{"compound": "Ga3Al2BAs6", "space_group": "Cm", "method": "DFT-r2SCAN", "cell volume per atom [Å³/atom]": 21}
{"compound": "orthorhombic CaNiGa4", "space_group": "Pmma", "system": "platinum substitutional on nickel (Pt_{Ni}), 1 of 4 replaced", "method": "optB88-vdW", "density of electronic states g(E) within roughly 0.4 eV on either side of the Fermi level [states/eV per atom]": 0.314}
{"compound": "Ti2In2N", "space_group": "R-3m", "system": "neutral In-on-Ti antisite, 35-atom cell", "method": "HSEsol", "density of electronic states g(E) within roughly 0.4 eV on either side of the Fermi level [states/eV per atom]": 0.328}
{"compound": "FeCoNi4S8", "space_group": "I-4m2", "system": "neutral S-on-Ni antisite, 28-atom cell", "method": "r2SCAN+rVV10", "density of electronic states g(E) within roughly 0.4 eV on either side of the Fermi level [states/eV per atom]": 0.531}
{"compound": "orthorhombic NbSiC2(100) slab", "space_group": "Pmn2_1", "system": "7.9 Å slab", "method": "r2SCAN+D3(BJ)-ATM", "density of electronic states g(E) within roughly 0.2 eV on either side of the Fermi level [states/eV per atom]": 0.345}
{"compound": "hexagonal Pt2Sn3", "space_group": "P6_3/mmc", "system": "cadmium substitutional on tin (Cd_{Sn}) (10-fold site), 16.7% Cd-doped", "method": "DFT (LDA)", "density of electronic states g(E) within roughly 0.4 eV on either side of the Fermi level [states/eV per atom]": 0.326}
{"compound": "monoclinic Cd2HgSe2Te", "space_group": "Cm", "system": "phosphorus substitutional on selenium (P_{Se}) (next to 2 Cd and 2 Hg), 1 of 12 replaced", "method": "DFT (LDA)", "remark": "doubtful: it includes the strain energy of another functional's geometry", "energy of substitution [eV]": 1.5}
{"compound": "Cu2CoGeO5", "space_group": "C2/m", "method": "DFT-r2SCAN", "remark": "doubtful", "magnetic moment per atom [μB per atom]": 0.6}
{"compound": "orthorhombic Nb8Pd(001) slab", "space_group": "Fmmm", "system": "6.9 Å slab", "method": "PET-OMAD-S (machine-learned potential)", "surface energy γ [J/m²]": 2.4}
{"compound": "orthorhombic ZnInNO", "space_group": "Pmc2_1", "system": "neutral indium vacancy (V_{In}), 32-atom supercell, referenced to the pure elements", "method": "DFT-PBEsol", "E_form [eV]": 5.7}
{"compound": "trigonal CdZn3Se2Te2(11-20) slab", "space_group": "P3m1", "system": "10.5 Å slab", "method": "r2SCAN+D3(BJ)-ATM", "EA [eV]": 3.7}
{"compound": "orthorhombic Ti3FeN", "space_group": "Cmcm", "system": "phosphorus substitutional on nitrogen (P_{N}), 1 of 6 replaced", "method": "SevenNet-0 (machine-learned potential)", "energy of substitution [eV]": 2.8}
{"compound": "tetragonal zinc tin antimonide", "space_group": "I-42d", "system": "carbon substitutional on antimony (C_{Sb}), 1 of 16 replaced", "method": "DFT-r2SCAN", "remark": "doubtful: the k-mesh, or the interpolation on it, may be too coarse", "a [Å]": 6.261, "unit-cell edge length c [Å]": 12.27}
{"compound": "trigonal MgPbSnSe3(11-20) slab", "space_group": "P3m1", "system": "4.1 Å slab", "method": "GW (G₀W₀@r2SCAN)", "calculated band gap [eV]": 3.5}
{"compound": "monoclinic Mg2HfZrSb4", "space_group": "P2/m", "method": "DFT-PBEsol", "density of electronic states g(E) within roughly 0.4 eV on either side of the Fermi level [states/eV per atom]": 0.399}
{"compound": "monoclinic Ag5Al6", "space_group": "C2/m", "system": "germanium substitutional on aluminum (Ge_{Al}) (next to 2 Ag and 10 Al), 1 of 18 replaced", "method": "SG4", "density of electronic states g(E) within roughly 0.4 eV on either side of the Fermi level [states/eV per atom]": 0.296}
{"compound": "trigonal YNi6Ge6", "space_group": "P-31m", "system": "neutral germanium vacancy (V_{Ge}) (site 1 of 3), 39 atoms per supercell", "method": "BEEF-vdW", "density of electronic states g(E) within roughly 0.4 eV on either side of the Fermi level [states/eV per atom]": 0.580}
{"compound": "monoclinic Ba2P7Br", "space_group": "P2_1/m", "system": "neutral phosphorus vacancy (V_{P}) (site 3 of 5), 40-atom supercell, referenced to the pure elements", "method": "vdW-DF2", "remark": "doubtful: it includes the strain energy of another functional's geometry", "E_form [eV]": 2.0}
{"compound": "monoclinic Hf3TiS4Se4", "space_group": "Cm", "system": "free-standing 2D crystal, 1 ML", "method": "r2SCAN+D3(BJ)", "EA [eV]": 5.5}
{"compound": "tetragonal ZnHfN2(110) slab", "space_group": "I-42d", "system": "5.0 Å slab", "method": "DFT-HSE06", "surface energy γ [J/m²]": 1.7}
{"compound": "monoclinic Au3InBi2", "space_group": "C2/m", "method": "DFT-r2SCAN", "remark": "doubtful", "density of electronic states g(E) within roughly 0.4 eV on either side of the Fermi level [states/eV per atom]": 0.302}
{"compound": "rhombohedral HgZn4STe4(11-20) slab", "space_group": "R3m", "system": "6.4 Å slab", "method": "DFT-HSE06", "calculated band gap [eV]": 2.3}
{"compound": "monoclinic HfZrS3Se", "space_group": "C2/m", "system": "free-standing 2D crystal, N = 3 layers", "method": "MACE-MPA-0+D3(BJ) (machine-learned potential)", "cleavage energy Ecl [J/m²]": 0.5}
{"compound": "wurtzite-derived magnesium germanium nitride", "system": "silicon substitutional on germanium (Si_{Ge}), 1 of 8 replaced", "method": "SCAN", "remark": "doubtful: it includes the strain energy of another functional's geometry", "energy of substitution [eV]": -2.6}
{"compound": "triclinic As9Se2S4", "space_group": "P-1", "method": "MS-B86bl", "calculated band gap [eV]": 0.0}
{"compound": "hexagonal Y2CuAl3(10-10) slab", "space_group": "P6_3/mmc", "system": "14.3 Å slab", "method": "DFT-r2SCAN", "average nearest-neighbor distance [Å]": 2.832, "slab thickness between the outermost nuclei [Å]": 12.92, "shortest nearest-neighbor distance [Å]": 2.651}
{"compound": "monoclinic AuAlSeS", "space_group": "Cm", "method": "SG4", "remark": "doubtful", "conduction-band effective mass [mₑ]": 0.30}
{"compound": "monoclinic CdHg2S3", "space_group": "Cc", "method": "PET-MAD-S 1.6+D3(BJ) (machine-learned potential)", "lowest optical-branch frequency at the BZ center (negative for an imaginary mode) [cm-1]": 15.56}
{"compound": "tetragonal CaPdRuGe2", "space_group": "I-4m2", "system": "neutral germanium self-interstitial (Ge_{i}), 25-atom supercell, referenced to the pure elements", "method": "SevenNet-0 (machine-learned potential)", "E_form [eV]": 1.7}
{"compound": "tetragonal NbSiSb", "space_group": "P4/nmm", "method": "MS-B86bl", "density of electronic states g(E) within roughly 0.4 eV on either side of the Fermi level [states/eV per atom]": 0.212}
{"compound": "tetragonal MoSn2O6(001) slab", "space_group": "P4_2/mnm", "system": "19.4 Å slab", "method": "DFT-HSE06", "remark": "doubtful", "EA [eV]": 4.0}
{"compound": "tetragonal Cs2VCl4Br2", "space_group": "I4/mmm", "method": "DFT-r2SCAN", "a [Å]": 7.460, "unit-cell edge length c [Å]": 10.27}